LaRh2GaGe [I4mm], Sn substituting for Ga, 1 in 5 | SOGGA | density of states within about 0.4 eV of the Fermi level 0.512 states/eV per atom
indium bismuth telluride (InBi3Te4) [No. 139], neutral vacancy on the In sublattice, supercell size: 40 atoms | DFT-LDA (remark: doubtful) | density of states within about 0.4 eV of the Fermi level 0.502 states/eV per atom
intermetallic MoRh6Sn [No. 123] | optB86b-vdW | density of states within about 0.4 eV of the Fermi level 0.748 states/eV per atom
calcium yttrium oxide (CaYO4) [No. 8] | OFR2 | density of states within about 0.4 eV of the Fermi level 0.835 states/eV per atom
barium palladium silicide (BaPdSi3) [No. 107], Si-site Bi (5-fold site), 1-in-15 replacement | HSE | density of states within about 0.4 eV of the Fermi level 0.283 states/eV per atom
intermetallic Rh5PtNi2 [No. 139], neutral O interstitial, supercell size: 32 atoms | r²SCAN | density of states within about 0.4 eV of the Fermi level 1.129 states/eV per atom | spin polarisation near the Fermi level -32.61 % | net spin moment of the cell 19.9 μB | largest spin moment on one atom 1.092 μB
intermetallic Ta5Al3 [No. 65], Al-site In (next to 4 Al and 8 Ta), 1-in-12 replacement | DFT-LDA | density of states within about 0.4 eV of the Fermi level 0.616 states/eV per atom
silver copper phosphide (AgCu5P) [No. 123], P-site Te, 1-in-4 replacement | GGA-PBEsol | density of states within about 0.4 eV of the Fermi level 0.345 states/eV per atom
intermetallic SrCa2LaNi [No. 123], neutral vacancy on the Ni sublattice, supercell size: 30 atoms | r²SCAN | density of states within about 0.4 eV of the Fermi level 0.919 states/eV per atom
intermetallic RuPt6Pd [No. 123], neutral vacancy on the Pt sublattice (next to 2 Pd, 8 Pt and 2 Ru), supercell size: 32 atoms | r²SCAN+SOC | density of states within about 0.4 eV of the Fermi level 1.249 states/eV per atom
intermetallic Mg4IrRh3 [No. 166] | r²SCAN+rVV10 | density of states within about 0.4 eV of the Fermi level 0.702 states/eV per atom
intermetallic Nb4Mo5 [No. 164] | WC | density of states within about 0.4 eV of the Fermi level 0.570 states/eV per atom
Y2IrNi3As4 [P-4m2], Pb substituting for As (site 1 of 3), 1 in 16 | GGA-PBEsol | density of states within about 0.4 eV of the Fermi level 0.513 states/eV per atom
intermetallic Zr3In2Al [No. 123], Al-site Tl, 1-in-4 replacement | DFT-LDA | density of states within about 0.4 eV of the Fermi level 0.697 states/eV per atom
lanthanum bismuth arsenide (La4BiAs2) [No. 11] | r²SCAN | density of states within about 0.4 eV of the Fermi level 0.745 states/eV per atom
Au4InSn5 [C2/m], Li substituting for Au (next to 2 In and 4 Sn), 1 in 20 | GGA-PBEsol | density of states within about 0.4 eV of the Fermi level 0.397 states/eV per atom
CoFe2Mn2NiPd2 [No. 69] | HISS (remark: doubtful: the run may have ended in a false, metastable or unconverged electronic or spin state) | density of states within about 0.4 eV of the Fermi level 0.262 states/eV per atom | spin polarisation near the Fermi level -28.82 %
Ir7In [Fm-3m] | HSE | density of states within about 0.4 eV of the Fermi level 0.538 states/eV per atom
uranium arsenide (U3As4) [No. 220], U-site Nb, 1-in-12 replacement | PBEsol+D3(BJ) | density of states within about 0.4 eV of the Fermi level 1.980 states/eV per atom | spin polarisation near the Fermi level 70.25 % | net spin moment of the cell 21.39 μB | largest spin moment on one atom 1.757 μB
scandium palladium arsenide (Sc5Pd2As) [No. 69] | HSE | density of states within about 0.4 eV of the Fermi level 0.539 states/eV per atom
zinc carbide (ZnC) [No. 164], neutral vacancy on the C sublattice, supercell size: 36 atoms | HISS (remark: doubtful) | density of states within about 0.4 eV of the Fermi level 0.165 states/eV per atom
Ti5VC3N3 [Pm], neutral C vacancy (next to 5 Ti and 1 V), 24-atom cell | GGA-PBEsol | density of states within about 0.4 eV of the Fermi level 0.417 states/eV per atom
L12 CrPt3, Pt-site Fe, 1-in-24 replacement | HSE | density of states within about 0.4 eV of the Fermi level 0.552 states/eV per atom | spin polarisation near the Fermi level 20.03 % | net spin moment of the cell 30.66 μB | largest spin moment on one atom 3.484 μB
intermetallic Mg6YAg4 [No. 187], neutral vacancy on the Ag sublattice (9-fold site), supercell size: 33 atoms | DFT-LDA (remark: doubtful: the cell isn't fully relaxed) | density of states within about 0.4 eV of the Fermi level 0.412 states/eV per atom
ZrTiAs2 [R3m], neutral Ti vacancy, 28-atom cell | r²SCAN | density of states within about 0.4 eV of the Fermi level 0.421 states/eV per atom
Ca2MgAu [P4/mmm], neutral Ca vacancy, 32-atom cell | r²SCAN+SOC | density of states within about 0.4 eV of the Fermi level 0.642 states/eV per atom
La2Ru2Zn [C2/m], neutral Zn interstitial, 30-atom cell | HSE | density of states within about 0.4 eV of the Fermi level 0.426 states/eV per atom
intermetallic La3NbBi5 [No. 193] | vdW-DF2 | density of states within about 0.4 eV of the Fermi level 0.702 states/eV per atom
LaO2 [P-1] | DFT-LDA | density of states within about 0.4 eV of the Fermi level 0.744 states/eV per atom
hexagonal close-packed Ba, neutral vacancy, supercell size: 36 atoms | GGA-PBEsol | density of states within about 0.4 eV of the Fermi level 1.732 states/eV per atom
AuSnSb [R3], Pt substituting for Au (site 1 of 3), 1 in 12 | r²SCAN+SOC | density of states within about 0.4 eV of the Fermi level 0.450 states/eV per atom
ordered CuSe0.5Te0.5 [No. 122] | MGGAC | density of states within about 0.4 eV of the Fermi level 0.727 states/eV per atom